Calculated properties

* an O vacancy near the interface of HfO2/SiO2 on Si(001), 0.1 Å into the amorphous SiO2 from interface 1, the upper (001) face of Si against SiO2: HISS (remark: one site in one model; shallow levels aren't counted) Fermi-level-independent charge state within the band gap of Si 0.00 e
* amorphous indium gallium zinc oxide with an atomic ratio of In:Ga:Zn = 1:1:4, Zn atom (bonded to 4 O at 1.94 to 2.10 Å), quenched sample no. 5, free of defects: r2SCAN (remark: such values missed their lab check; a learned potential made the glass) electric quadrupole interaction constant C_Q(⁶⁷Zn) 29.6 MHz, electric field gradient asymmetry parameter 0.27